At the rev-vdW-DF2 level, the band of the skeletal bend at CH bonded to two C and Hf (the lower in wavenumber of 2 such; 2 modes per cell) at the reacting site before the step O-Hf(C5H5)(OH)2* + H2O → O-Hf(OH)3* + CpH (earlier: HfCp(NMe2)3 binds at O-H and loses NMe2 as HNMe2, then H2O replaces the grafted group's NMe2 with OH, releasing HNMe2 (twice)) on (101)-oriented alpha-cristobalite SiO2 with 4.9 Q3 Si-OH surface sites per nm² (cell covering 1.6 square nanometres) (remark: not checked against measurements) shows an integrated IR absorption intensity per cell, polarised along the surface normal of 0.5 km/mol.

According to r2SCAN+rVV10, the etch step *TiF2 + HF(g) → *TiF2-F + H (on 1 F) (HF splitting its H-F bond; once the site has reacted with 2 HF) on adsorbate-free anatase TiO2(001) (simulation cell with a 1.28 nm² cross-section parallel to the surface) (remark: the surface is metastable, as it has a lower form) has a zero-point energy change upon adsorption prior to reaction of 0.07 eV.

At the G0W0@ωB97X-D3(BJ)//ωB97X-D3(BJ) level, gaseous SiCl2(OiPr) (name: dichloro(isopropoxo)silicon) (remark: not checked against measurements) shows a binding energy of occupied level 1, counted from the highest, with levels of like energy grouped of 8.8 eV, a binding energy of occupied level 2, counted from the highest, with levels of like energy grouped of 11.5 eV, a binding energy of occupied level 3, counted from the highest, with levels of like energy grouped of 11.8 eV, a binding energy of occupied level 4, counted from the highest, with levels of like energy grouped of 11.9 eV, a binding energy of occupied level 5, counted from the highest, with levels of like energy grouped of 12.2 eV and a binding energy of occupied level 6, counted from the highest, with levels of like energy grouped of 12.5 eV.

At the r2SCAN meta-GGA level, R3m InGaZnO4 with W substituted for 4% of the In atoms (4.9×10²⁰ cm⁻³) (host with Ga and Zn not mixed within a layer, neutral dopants in periodic supercell geometry, lattice held at undoped r2SCAN values, site sym. 3m) (remark: not checked against measurements) shows a mean NN distance d_NN of W of 2.078 Å, a shortest W nearest-neighbor distance of 2.072 Å, a max. W NN distance of 2.084 Å, a displacement of the W atom from its ideal lattice site of 0.02 Å, a total magnetization per dopant atom of 2.21 μB and a mean undoped-host bond length at the substitution site of 2.188 Å.

According to LAK on r2SCAN geometries, an In atom (bonded to 5 O; 2.08 Å from the defect) at an O vacancy (charge +2; the missing O was bonded to 3 In and 1 Ga; nearest metals In at 2.1 Å, Ga at 2.2 Å, In at 2.3 Å, In at 2.6 Å and Ga at 3.4 Å) in amorphous In-Ga oxide (In:Ga = 1:1) (remark: such values missed their lab check, which had only other elements; a learned potential made the glass) has a ¹¹⁵In quadrupolar coupling constant C_Q of 288 MHz.

According to ωB97X-D3(BJ), the transition state of the gas-phase ligand metathesis of TaHI4 with AlH3 yielding TaH2I3 and AlH2I (step 2 of 2 along the singlet reaction coordinate) has a Ta-I bond length (bond that breaks during the reaction) of 2.83 Å, a MBO of the Ta–I bond that breaks in the reaction of 0.70, an Al-H bond length (bond that breaks during the reaction) of 2.11 Å, a MBO of the Al–H bond that breaks in the reaction of 0.15, a tantalum–hydrogen distance for the bond that the reaction forms of 1.75 Å and a MBO of the Ta–H bond that forms in the reaction of 0.75.

According to r2SCAN ΔSCF, the Na–Zn complex (Na_Cu–Zn_Cu) in Cu2O (Pn-3m, cubic) (charge -1, atom: O with 3 Cu at 1.84 to 1.91 Å, 1 Zn at 2.05 Å and 1 Na at 2.48 Å, 2.1 Å from the defect) (remark: such values missed their lab check) has an initial-state O 1s binding-energy shift with respect to the pristine crystal of -0.78 eV.

At the RPBE on r2SCAN geometries level, vacancy-mediated migration of Ta in Ni2Si (Pnma, orthorhombic) (Ni-substitutional, in a pair with V_Ni, axes chosen so that c > a > b) (remark: not checked against measurements) shows a solute–vacancy binding energy (positive = attractive) of 0.23 eV.

According to rev-vdW-DF2, the reaction RuCl4* → RuCl3* + Cl* on Al/Ru-terminated RuAl(110) (remark: this method missed its lab check; it probably has a faster way to split) has a transition-state energy relative to the adsorbed reactant of 0.51 eV and an apparent activation barrier, referenced to the gas-phase reactant of -5.40 eV.

According to HISS, an O vacancy with added N near the interface of amorphous HfO2 on amorphous SiO2 (2.7 Å into the amorphous HfO2 from interface 1) (remark: one site in one model; shallow levels aren't counted; the passivant doesn't stay bonded at the defect; the defect moves or rebonds away from this site; includes a wider rearrangement of the stack; a more oxidized form may be more stable) has a most stable defect charge state with the Fermi energy at the amorphous HfO2 valence-band edge of 5 e and a thermodynamically stable charge state for E_F at the a-HfO2 CBM of -1 e.

According to ωB97M-V//ωB97X-D3(BJ), the protolytic elimination of HF from IrClF5 + HCl to form IrCl2F4 in the gas phase (remark: this method missed its lab check on activation energies; one step's saddle wasn't found in DFT; strong spin-orbit coupling is left out) has a quartet-path TS enthalpy at 298 K, elementary step 2 of 2, from separated reactants of 51.5 kJ mol⁻¹.

According to HSE06 hybrid DFT, Y on the Zr site in ordered Hf0.5Zr0.5O2 (Pc, monoclinic) (polar orthorhombic phase, Hf and Zr in alternate (001) planes, charge 0, spin 1/2, about C1 symmetry, nucleus: Hf with 7 O at 2.09 to 2.24 Å, 2.11 Å from the atom with the most spin) (remark: a lower, rearranged state exists; the isotropic part lacks core polarization) has a principal component of A(¹⁷⁷Hf) with the smallest absolute value of -18.1 MHz, an intermediate-magnitude principal value of the ¹⁷⁷Hf hyperfine tensor of -18.5 MHz and a ¹⁷⁷Hf principal hyperfine coupling constant (largest in magnitude) of -20.2 MHz.

At the LAK on r2SCAN geometries level, CdTe (F-43m) with Br on 1.56% of the Te sites (2.3×10²⁰ cm⁻³) (periodic array of neutral dopants, at the undoped r2SCAN+rVV10 lattice, no spin-orbit coupling) (remark: the same calculation in HSE06 missed its lab check) shows a theoretical host band gap change from the same number of free electrons alone (jellium countercharge, no dopant atoms) of -0.002 eV, an optical gap widening in a charged cell of the undoped host with as many extra electrons and a uniform positive background of 0.818 eV, a m*_opt (undoped host + jellium, same electron concentration) of 0.276 m₀ and a bare free-carrier plasmon energy of the impurity-free host with the same number of added electrons in jellium of 1.06 eV.

At the CCSD(T)//ωB97X-D3(BJ) level, the gas-phase ion-pair formation e⁻ + Sn(nBu)Cl2 → Sn(nBu)Cl⁺ + Cl⁻ + e⁻ (remark: not checked against measurements) shows an E_th (thermochemical, 0 K) of 7.00 eV.

At the PBE0-D3(BJ)//ωB97X-D3(BJ) level, the reactant complex of the gas-phase ligand exchange TaH3Cp2 + AlCl3 → TaH2Cp2Cl + AlHCl2 (singlet) (remark: not checked against measurements) shows a H − H(separated reactants) at 298 K of -136.0 kJ mol⁻¹.

At the HSE06 hybrid DFT level, Ga on Zr's site next to N on O's site in monoclinic ZrO2 (P21/c) (charge +1, spin 1/2, on the O site with 3 Zr at a mean 2.09 Å, about C1 symmetry, nucleus: O with 3 Zr at 2.03 to 2.19 Å, 2.84 Å from the atom with the most spin) (remark: this charge is never the stable one) shows a ¹⁷O principal hyperfine coupling constant (smallest in magnitude) of -3.08 MHz, an intermediate-magnitude principal value of the ¹⁷O hyperfine tensor of -3.20 MHz, a ¹⁷O HFC principal value A_ii (greatest in magnitude) of -12.9 MHz and a core spin-polarisation contribution to A_iso(¹⁷O) of 2.48 MHz.